Compound & Space group & Case & Functional & Average volume per atom [Å³/atom] \\
\hline
Zr2PtSb4 & Pm, No. 6 & - & r2SCAN+rVV10 & 22.7 \\
SrIn2WTe6 & P-1, No. 2 & - & DFT-r2SCAN & 35.6 \\
CsCuFe2Se4 & Pma2, No. 28 & - & DFT-r2SCAN & 29.8 \\
ZnMo2O4 & Fd-3m, No. 227 & - & r2SCAN+U & 12.0 \\
LaMg2Pt & Cmcm, No. 63 & without spin polarization & DFT-r2SCAN & 23.4 \\
W4B & Cmcm & - & DFT-r2SCAN & 13.9 \\
Ni2GaAlS5 & P4/nmm, No. 129 & - & r2SCAN+rVV10 & 18.6 \\
Ti4Mn4N & P4/mmm, No. 123 & - & DFT-r2SCAN & 13.8 \\
CaAl5P3 & Pm, No. 6 & - & DFT-r2SCAN & 19.8 \\
Y2Zn2TaN5 & Cm, No. 8 & - & DFT-r2SCAN & 13.4 \\
Pt3S2 & I2_13, No. 199 & - & r2SCAN+rVV10 & 23.3 \\
calcium silicofluoride (CaSiF6) & Fm-3m, No. 225 & - & r2SCAN+rVV10 & 15.1 \\